Compound; Symmetry; System; Theory; Result
Y5ScCu4; P4/mmm, #123; -; BEEF-vdW; density of electronic states g(E) within roughly 0.4 eV on either side of the Fermi level 1.009 states/eV per atom
IrPd3As8; R-3; Sb substituting for As (next to 1 As and 3 Pd), 1 in 16; HISS; density of electronic states g(E) within roughly 0.4 eV on either side of the Fermi level 0.254 states/eV per atom
W2Mo2GeSi7; Cm, #8; -; rSCAN; density of electronic states g(E) within roughly 0.4 eV on either side of the Fermi level 0.108 states/eV per atom
Hf3Ta4NbC8; P2/m, #10; point defect Vac_C[0] (next to 3 Hf and 3 Ta), simulation box of 32 atoms; r²SCAN+SOC; density of electronic states g(E) within roughly 0.4 eV on either side of the Fermi level 0.294 states/eV per atom
GeSbTe3; -; nanosheet; PBEsol; density of electronic states g(E) within roughly 0.4 eV on either side of the Fermi level 0.465 states/eV per atom
Sr2PdGe2; C2/m, #12; point defect Vac_Ge[0] (3-fold site), simulation box of 30 atoms; PBEsol; density of electronic states g(E) within roughly 0.4 eV on either side of the Fermi level 0.551 states/eV per atom
Pd6Ge2S; P31m, #157; point defect Vac_Ge[0], simulation box of 27 atoms; vdW-DF-cx; density of electronic states g(E) within roughly 0.4 eV on either side of the Fermi level 0.351 states/eV per atom
W2RuCuAl4; Pmm2, #25; point defect Cu_Al[0] (next to 8 Al and 4 W), simulation box of 32 atoms; HSE06; density of electronic states g(E) within roughly 0.4 eV on either side of the Fermi level 0.431 states/eV per atom
CoCuIn; Cmcm, #63; point defect Zn_In, 1 out of 8; PBEsol; "density of electronic states g(E) within roughly 0.4 eV on either side of the Fermi level 0.788 states/eV per atom; net magnetic moment of the simulation cell (spin only) 0.026 Bohr magnetons; largest local magnetic moment (spin contribution) 1.319 Bohr magnetons"
SrAg2Al2; P4/nmm, #129; -; r2SCAN; density of electronic states g(E) within roughly 0.4 eV on either side of the Fermi level 0.498 states/eV per atom
ScFeIn5; Pmmm; -; PBEsol; "density of electronic states g(E) within roughly 0.4 eV on either side of the Fermi level 0.493 states/eV per atom; largest local magnetic moment (spin contribution) 1.766 Bohr magnetons"
Ta3Mo5C4N4; Cm; B substituting for C (site 3 of 3), 1 in 8; MS-PBEl; density of electronic states g(E) within roughly 0.4 eV on either side of the Fermi level 0.314 states/eV per atom